[r2SCAN meta-GGA] Lu₄Nb₃O₁₂(AsO₄) in #5: pressure dependence of the mean index of refraction d⟨n⟩/dP = 2.93 10⁻³ per GPa, stress-optical constant C_max = 20.67 per TPa, maximum acousto-optical figure of merit n⁶p²/(ρv³) for longitudinal sound waves = 1.84 10⁻¹⁵ s³/kg, Brillouin figure (n⁷p²/ρv)_max = 84.9 10⁻⁹ m² s/kg